Computed values

HgCdMgTe$_{3}$ (P3m1)
functional: DFT-PBEsol
lowest optical phonon at the zone centre (negative if imaginary): 21.51 cm⁻¹

PtPbS$_{4}$ (P$\bar{3}$m1)
functional: r2SCAN+rVV10
remark: doubtful: it relaxed to a cell whose proportions differ from the given one's by over 8%
lowest optical phonon at the zone centre (negative if imaginary): 26.55 cm⁻¹

ReO3-type WO$_{3}$, uniaxially strained by +1.6% along [001]
functional: SevenNet-l3i5 (machine-learned potential)
lowest optical phonon at the zone centre (negative if imaginary): -229.5 cm⁻¹

In$_{2}$Sc$_{2}$YN$_{5}$ (Imm2)
functional: MACE-MPA-0 (machine-learned potential)
lowest optical phonon at the zone centre (negative if imaginary): 89.17 cm⁻¹

rhombohedral BiFeO3 (R3c), at 10 GPa
functional: DFT-PBEsol
lowest optical phonon at the zone centre (negative if imaginary): 106.5 cm⁻¹

ordered In$_{0.5}$Ga$_{0.5}$Se, sheet, uniaxial ΔL/L$_{0}$ = -1.6% along the in-plane direction orthogonal to a shortest lattice vector
functional: PET-OMat-S (machine-learned potential)
lowest optical phonon at the zone centre (negative if imaginary): 41.07 cm⁻¹

Ga$_{2}$In$_{2}$SSe$_{3}$ (P3m1)
functional: PBE+D3(BJ)
lowest optical phonon at the zone centre (negative if imaginary): 19.84 cm⁻¹

L10 PtPd
functional: DFT-PBEsol
lowest optical phonon at the zone centre (negative if imaginary): 151.6 cm⁻¹

Al$_{2}$ScYN$_{4}$ (P2/m), -1% (001) biaxial strain
functional: SevenNet-0 (machine-learned potential)
lowest optical phonon at the zone centre (negative if imaginary): 109.4 cm⁻¹

BAs (P$\bar{6}$m2)
functional: rev-vdW-DF2
lowest optical phonon at the zone centre (negative if imaginary): 29.95 cm⁻¹

Cu$_{2}$O (Pn$\bar{3}$m), +2.4% (001) biaxial strain
functional: DFT-PBEsol
lowest optical phonon at the zone centre (negative if imaginary): 56.75 cm⁻¹

ZrNCl, sheet, uniaxial ΔL/L$_{0}$ = -0.75% along the in-plane direction orthogonal to a shortest lattice vector
functional: SevenNet-0 (machine-learned potential)
lowest optical phonon at the zone centre (negative if imaginary): 99.19 cm⁻¹

Pt$_{3}$ZnCaO$_{8}$ (R3m)
functional: MACE-MPA-0 (machine-learned potential)
lowest optical phonon at the zone centre (negative if imaginary): 97.34 cm⁻¹

NaAsSeTe (P3m1)
functional: PET-OMat-S (machine-learned potential)
lowest optical phonon at the zone centre (negative if imaginary): 34.05 cm⁻¹

In$_{2}$O (Pn$\bar{3}$m)
functional: DFT-PBEsol
lowest optical phonon at the zone centre (negative if imaginary): -86.88 cm⁻¹

ordered Cd$_{0.5}$Zn$_{0.5}$Te (P$\bar{4}$m2), uniaxially strained by -1.5% along [100]
functional: MACE-MPA-0 (machine-learned potential)
lowest optical phonon at the zone centre (negative if imaginary): 39.08 cm⁻¹